- SrCaNiZn in R3m: r2SCAN+rVV10 atomic volume 28.4 Å³/atom
- Ba2IrBiO6 in P-1: HSE06 (remark: doubtful) atomic volume 15.2 Å³/atom
- Ag2CdP2S6 in C2/c: rVV10 atomic volume 22.2 Å³/atom
- Ba6Sr5Mg in C2/m: PET-OMat-S (machine-learned potential) atomic volume 56.3 Å³/atom
- MoRh5Ga4 in P4/mmm: PET-OMAD-S (machine-learned potential) atomic volume 13.5 Å³/atom
- HfZrTi2Fe4Ir4Ga4 in I-42m: PBEsol atomic volume 13.8 Å³/atom
- Sb2SSe2 in Cm: vdW-DF-cx atomic volume 25.6 Å³/atom
- Y5ScAsS5 in P1: r2SCAN+SOC atomic volume 21.2 Å³/atom
- Ta4Cu3 in P6/mmm: PET-OMAD-S (machine-learned potential) atomic volume 14.9 Å³/atom
- CoNi4Ag3 in Cmmm: LDA atomic volume 12.3 Å³/atom
- FrKScAgCl6 in F-43m: TPSS atomic volume 29.0 Å³/atom
- LiCdHgGaTe4 in I-4: PBEsol atomic volume 31.8 Å³/atom
- ordered HgSe0.5Te0.5 in Fdd2: PBEsol atomic volume 31.7 Å³/atom
- Ti10ON in P-1: PBEsol atomic volume 14.5 Å³/atom
- Cs2AgGaCl6 in Fm-3m: r2SCAN atomic volume 27.1 Å³/atom
- Lu4Al3GaC4 in Cm: PET-MAD-S 1.6 (machine-learned potential) atomic volume 15.1 Å³/atom